Calculated properties

Crystal & System & Method & Remark & Mg 2p3/2 core-level binding energy (CLBE, from the surface's pre-adsorption vacuum level, aligned to one measured peak) [eV] \\
\hline
bare MgO(100) & surface Mg atom (bonded to 5 O, and to F of the adsorbate; 0.1 Å above the adsorbate-free surface's top heavy atom) beside reacted NF3 (split into FN (on Mg and O) and 2 × F (on Mg)), coverage 0.71 per nm² & r2SCAN ΔSCF on r2SCAN+rVV10 geometries & its lab check passed, but had no case like this; its calibration, in a metal, may not carry over; other products may be lower & 54.13 \\